First-principles data

We ran MACE-MPA-0 (machine-learned potential) on Cl on the S site (Cl_S) (next to 1 Ge and 2 Sn) in ordered Sn0.5Ge0.5S1.5Se0.5 [C2/m, No. 12] (sublattice concentration 1/12) and found that its substitution energy is -1.0 eV.

We ran r2SCAN meta-GGA on the (110) face of HfPtBi [I4mm, No. 107] (7.2 Å thick layer) and found that its density of states within about 0.2 eV of the Fermi energy is 0.670 states/eV per atom.

When neutral Al on the Ga site (Al_Ga) in ordered NaGa0.5Al0.5O2 [Pc, No. 7] (32-site supercell) is calculated with DFT (PBEsol), the mean outward displacement of first-shell atoms from the defect site is -0.074 angstrom and the largest host-atom relaxation distance is 0.089 angstrom.

When a sheet of Ge2SSe is calculated with HSE06@PBE, the EA is 3.0 eV.

When Si on the C site (Si_C) in ScTaC2 [R-3m, No. 166] (sublattice concentration 1/14) is calculated with MACE-MPA-0 (machine-learned potential), the substitution energy is 2.8 eV.

We ran DFT-LDA on the (010) surface of lautite (CuAsS) [Pnma] (3.8 Å film) and found that its density of states within about 0.2 eV of the Fermi energy is 0.168 states/eV per atom.

When a neutral Cs self-interstitial (Cs_i) in Cs3BiSbBr9 [P3m1, No. 156] (28-site supercell) is calculated with DFT (PBE) (remark: doubtful: the moment doesn't fit the electron count, so bands are partly filled on this k-mesh), the net spin magnetic moment per cell is 0.776 Bohr magnetons and the maximum spin magnetic moment on a single atom is 0.082 Bohr magnetons.

When a neutral O vacancy (next to 2 Ga and 2 In) in InGaO3 [R32] (40-atom cell, from the pure elements) is calculated with rVV10 (remark: doubtful: it includes the strain energy of another functional's geometry), the defect formation energy is 3.1 eV.

We ran HSE06@PBE on the (001) face of ordered Zr0.5Hf0.5O2 [P2/c, No. 13] (7.9 Å thick layer) and found that its VBM depth below vacuum is 7.1 eV.

We ran PW91 on the (0001) face of SrCd2P2 [P-3m1, No. 164] (7.3 Å thick layer) (remark: doubtful: it includes the strain energy of another functional's geometry) and found that its surface energy σ is 0.5 J/m2.

We ran PBE+D3(BJ) on a neutral Zn vacancy (site 1 of 2) in MgZnTe2 [R3m] (32-atom cell) (remark: doubtful: the moment doesn't fit the electron count, so bands are partly filled on this k-mesh) and found that its net spin magnetic moment per cell is 1.468 Bohr magnetons and its maximum spin magnetic moment on a single atom is 0.195 Bohr magnetons.

When the (001) face of ordered Ge0.25Si0.75O2 [Immm, No. 71] (9.1 Å thick layer) is calculated with DFT (PBEsol), the surface energy σ is 1.3 J/m2.

When the (010) face of HfCoNiSi2 [C2/m, No. 12] (5.5 Å thick layer) is calculated with WC, the workfunction is 4.5 eV.

We ran PET-MAD-S 1.6 (machine-learned potential) on ordered AlP0.2As0.8 [Imm2, No. 44] and found that its wavenumber of the lowest-lying optical phonon at the Brillouin zone centre (negative if imaginary) is 77.83 cm⁻¹.

When Cs2K2Ag2SbBi [Pm, No. 6] is calculated with r2SCAN+rVV10 (remark: doubtful), the hole effective mass m_h* harmonically averaged over directions is 1.500 m₀.

We ran PET-OMat-S (machine-learned potential) on ordered Hf0.25Zr0.75AlN2 [P-3m1, No. 164] and found that its elastic-constant Debye temperature T_D is 716.0 K.